Calculated properties

| crystal | symmetry | case | method | remark | result |
|---|---|---|---|---|---|
| m-phase HfO$_2$ (P21/c), uncompensated V_O site fraction 1.56% | - | clamped to the polar phase's (001) plane at +2% biaxial strain, in its own lowest orientation, Hf32O63 cell | LDA | not checked against measurements | mean static permittivity (at fixed strain) 17.4; static permittivity normal to the film (at fixed strain, with its long axis in the film's plane and its twofold axis in the film's plane) 20.2; mean optical permittivity 5.13; lowest principal static permittivity (at fixed strain) 14.5; middle principal static permittivity (at fixed strain) 17.5; highest principal static permittivity (at fixed strain) 20.2 |
| an O vacancy in amorphous In-Zn oxide (In:Zn = 1:3) | - | mean over 7 sites with 2 In + 2 Zn around the O site | HSE | a learned potential made the glass; probably too shallow; leaves out levels buried in the valence band; some of its traps are shallow in r2SCAN, and may ionise in a larger cell | filled Kohn-Sham defect level relative to the conduction band minimum (charge 0) -0.84 eV |
| a-SiO$_2$ with OH coverage of 4.1 nm⁻² | - | Cl atom (in C2H6ClSi; bonded to Si; accepting an H bond from O) of the adsorbed product of the step O-H* + SiMe3Cl → O-SiMe2Cl* + CH4, coverage 0.69 per nm² | PBEsol ΔSCF on r2SCAN+rVV10 geometries | not checked against measurements; one small patch, and a learned potential made the glass; the surface is metastable, as it has a lower form; the product may have lower forms | core-level Cl 2p3/2 binding-energy shift (relative to Cl bonded to Si in gaseous SiMe3Cl) 0.29 eV |
| free-standing (100) slab of polar orthorhombic (Pca21) Hf$_{0.5}$Zr$_{0.5}$O$_2$ with 6 cation layers | - | polar axis c, Hf and Zr in alternate planes, 1×2 cell, bare, doped with 2 N for O and 1 O vacancy per 51 Å² cell, dopants in the middle layers | r2SCAN on r2SCAN+rVV10 geometries | not checked against measurements; the doped film is only metastable; its sign can depend on which middle layer the dopants took | change on doping in the vacuum-level step (face with the higher vacuum level before doping minus face with the lower vacuum level before doping) -0.21 eV |
| MgRh$_6$As$_4$ | #187 | r2SCAN structure | HSE | - | ballistic conductance per area (across the (0001) plane) 0.315 ×10¹⁵ S/m²; ballistic conductance per area (across the (10-10) plane) 0.297 ×10¹⁵ S/m²; ballistic conductance per area (across the (11-20) plane) 0.302 ×10¹⁵ S/m²; ballistic conductance per area (across the (10-11) plane) 0.316 ×10¹⁵ S/m² |
| bare Cu(111) | - | ordered monolayer of the phosphonic acid C8H19O3P (R-PO(OH)2 → RPO3* + H2, R = octyl) | optB88-vdW on rev-vdW-DF2 geometries | not checked against measurements; a small difference, which magnifies errors | reaction energy per added molecule (on going from 3.64 to 4.55 per nm², negative if favourable) -3.4 eV |
| an adatom of H on free-standing monolayer GaSe | - | - | rev-vdW-DF2 | the same atoms are lower as another defect; such values missed their lab check | transition level above valence band (+1/-1) 1.31 eV; transition level below conduction band (+1/-1) 0.55 eV; transition level relative to the vacuum level (+1/-1) -4.70 eV |
| gaseous MoH(CO)5 | - | name: pentacarbonylhydridomolybdenum | binary-encounter-Bethe (BEB) theory on Hartree-Fock orbitals with an ωB97M-V threshold | not checked against measurements; its ionization threshold is unsure; Hartree-Fock's electronic state may differ from DFT's | total electron-impact ionization cross section at 70 eV 17.2 Å²; total electron-impact ionization cross section at 100 eV 17.6 Å²; total electron-impact ionization cross section at 200 eV 15.0 Å²; total electron-impact ionization cross section at 500 eV 9.31 Å²; total electron-impact ionization cross section at 1000 eV 5.79 Å² |
| Si-Si bond cleavage in SiH$_2$(OH)-SiF$_3$ (a cluster model of silicon) by OH⁻ in aqueous solution | - | 3 further explicit waters, etchant at 1 mol/L, associative path | r2SCAN-D4/SMD//B3LYP-D4 | this method missed its lab check; the change with temperature is unreliable | log10 of the Eyring rate per bond in s⁻¹ (80 °C, 1 mol/L of etchant) 5.8 |
| gas-phase reaction ZnCpMe → ZnCp + Me | - | - | a collision-limit estimate on PBE0-D3(BJ) | not checked against measurements | log10 of an upper bound on the high-pressure rate constant in s⁻¹ (200 °C) -14.1; log10 of an upper bound on the high-pressure rate constant in s⁻¹ (300 °C) -8.4; log10 of an upper bound on the high-pressure rate constant in s⁻¹ (400 °C) -4.4 |
| Rh adatom on Ru(10$\bar{1}$0) | - | - | transition-state theory on PBEsol | the same calculation in r2SCAN+rVV10 missed its lab check on barriers | rate per path of hopping in the second easiest direction (25 °C) 1.5e-11 s⁻¹; rate per path of hopping in the second easiest direction (100 °C) 6.7e-07 s⁻¹; rate per path of hopping in the second easiest direction (250 °C) 0.13 s⁻¹; rate per path of hopping in the second easiest direction (400 °C) 110 s⁻¹ |
| hydroxylated monoclinic ZrO2(-111), with 4.5 bridging OH per nm² | - | tetrakis(dimethylamido)zirconium adsorbed, 1.33 nm² cell | r2SCAN+rVV10 | includes a rearrangement of the surface | shortest distance from the molecule's Zr to the surface's O 2.18 Å; shortest distance from the molecule's N to the surface's Zr 2.41 Å; shortest distance from the molecule's N to the surface's H 1.94 Å; elongation of the molecule's most stretched Zr-N bond on adsorption 14 %; net Bader charge of the adsorbed molecule 0.07 e |
| polar orthorhombic (Pca21) HfO$_2$ | - | (011) film at +2% biaxial strain, single domain, axis 1 the long one and 3 along the polarization as counted from fluorite | GGA-PBEsol | not checked against measurements | piezoelectric constant d33,f of a clamped film (along its normal) -2.49 pm/V |
| β-Ga$_2$O$_3$ | - | C on the O site, on the O site with 3 Ga neighbours at a mean 1.87 Å, net spin 1 μB at charge +5 and 0 μB at charge +4 | HISS | it has rearranged away from the named sites; the same atoms are lower as another defect; an unsure charge correction; one vibration describes it poorly; such barriers missed their lab check, and real ones can be far lower | classical capture barrier from the configuration-coordinate curves (electron capture at charge +5) 1.83 eV; Marcus capture barrier (electron capture at charge +5) 0.56 eV |
| hydrogenated amorphous silicon carbon nitride (SiCN:H) with 39 at.% H (model composition Si$_{36}$N$_{22}$C$_{28}$H$_{54}$) | - | reaction Si-H + HBr → Si-Br + H2 of one molecule with one Si-H bond, at one 1.47 Å bond picked as typical, with the attacked Si bonded to 1 H and 3 N, and the leaving H to 1 Si | r2SCAN+rVV10 | this method missed its lab check on reaction energies; the glass is a bond-switching model | free energy of reaction (each gas at 1 bar, with the by-product removed to the gas, 25 °C) -0.45 eV; free energy of reaction (each gas at 1 bar, with the by-product removed to the gas, 400 °C) -0.36 eV; free energy of reaction (each gas at 1 bar, with the by-product removed to the gas, 900 °C) -0.27 eV |
| a-InGaZnO$_4$ cooled at a rate of 270 × 10¹² K/s | - | O atom (neighbours Ga at 1.92 Å (which has 5 O), Zn at 1.94 Å (4 O), Zn at 2.08 Å (5 O), In at 2.36 Å (6 O)), defect-free, quenched sample 7 | HSE06 ΔSCF on r2SCAN geometries | not checked against measurements; a learned potential made the glass | core-level O 1s binding-energy shift (relative to its element's mean in the defect-free film) -0.29 eV |
| TiSi$_2$ | #70 | S in an interstitial position, most stable site, S takes a site of Si and pushes that atom out, S next to 5 Ti and 4 Si, host Si displaced off the lattice sites | r²SCAN | rough, from a coarse k-mesh | relaxation volume 17.0 Å³ |
| porous organosilica glass (SiCOH) with Me/Si = 2/3 (simulation cell: Si$_{27}$C$_{18}$O$_{45}$H$_{54}$) | - | one CO2 molecule, at one cell's bottleneck, centred 2.39 Å from the nearest atom of the undisturbed glass, closest contact O to H 2.54 Å | PBE0-D3(BJ) on r2SCAN+rVV10 geometries | not checked against measurements; the glass is a bond-switching model; the gas only turns or shifts at the saddle; a lower path may be missing; the top is approximate, as no saddle converged | barrier to permeation (highest point of the easiest path through the glass, relative to the free gas) -0.18 eV; barrier to diffusion (highest point of the easiest path through the glass, relative to the lowest site) 0.16 eV |
| the aqueous cleavage of the Si-O bond of Si(OSi(OH)3)(OH)2-OSi(OH)3 (a cluster model of SiO2) by F⁻ | - | 3 further explicit waters, etchant at 1 mol/L, associative path | LC-ωPBE-D3(BJ)/SMD//B3LYP-D4 | this method missed its lab check | Gibbs energy of the reactant complex relative to the separated reactants (25 °C) -7.4 kJ/mol; Gibbs energy of the first transition state relative to the separated reactants (Si-F forms, 25 °C) 37.8 kJ/mol; Gibbs energy of the intermediate relative to the separated reactants (adduct, 25 °C) 16.0 kJ/mol; Gibbs energy of the second transition state relative to the separated reactants (Si-O breaks, 25 °C) 55.4 kJ/mol; Gibbs energy of the product complex relative to the separated reactants (25 °C) 22.2 kJ/mol |
| bare TiN(100) | - | tricarbonyl(trimethylenemethane)ruthenium adsorbed on a full inhibitor layer of ethanethiol (bound by EtSH → C2H5S* + ½ H2; 5.0 per nm²), 1.78 nm² cell | rev-vdW-DF2//r2SCAN+rVV10 | not checked against measurements; its electronic state is in doubt | molecular adsorption energy (negative if bound) -0.36 eV |
| CHCC(O)CHCCC(ads) → CHCC(O)CHC(ads) + C2(ads) on Ir(211) | - | - | harmonic transition-state theory on RPBE//rev-vdW-DF2 | - | log10 of the forward rate constant in s⁻¹ (200 °C) -3.1; log10 of the forward rate constant in s⁻¹ (300 °C) -0.2; log10 of the forward rate constant in s⁻¹ (400 °C) 1.8; log10 of the backward rate constant in s⁻¹ (300 °C, per site at unit coverages) -4.3 |
| single Ti atom on freestanding 1H-NbS$_2$ monolayer with an S divacancy formed by removing the top and bottom S atoms of one column | - | - | r2SCAN+rVV10 on rev-vdW-DF2 geometries | this method missed its lab check; noisy, as this method makes the sheet falsely magnetic; a lower state that displaces an atom of the sheet isn't counted | binding energy (at its deepest site, against the free atom, positive if bound) 5.75 eV; energy relative to an adatom on the pristine sheet (at its deepest site) 0.41 eV |
| isolated Ga⁰–Ru⁰ atom pair | - | lowest electronic state found, the interaction energy over the bare nuclei's repulsion | scalar-relativistic r2SCAN | not checked against measurements | screening function (0.7 Å apart) 0.0218; screening function (0.8 Å apart) 0.0149; screening function (0.9 Å apart) 0.0104; screening function (1 Å apart) 0.00726; screening function (1.1 Å apart) 0.00505; screening function (1.2 Å apart) 0.00348 |
| YPdGa | #62 | r2SCAN structure, axes b < a < c | PBEsol + Boltzmann transport with a constant relaxation time | the same calculation in r2SCAN missed its lab check on Hall coefficients for a constant mean free path | ordinary weak-field Hall coefficient at 295 K (negative if electron-like) (field along a) -1.33 ×10⁻¹⁰ m³/C; ordinary weak-field Hall coefficient at 295 K (negative if electron-like) (field along b) -2.86 ×10⁻¹⁰ m³/C; ordinary weak-field Hall coefficient at 295 K (negative if electron-like) (field along c) -0.480 ×10⁻¹⁰ m³/C; ordinary weak-field Hall coefficient at 295 K (negative if electron-like) (averaged over directions) -1.55 ×10⁻¹⁰ m³/C |